r2SCAN+U predicts that FeCuP2O7 (P1, #1) has an energy of formation of -2.05 eV per atom.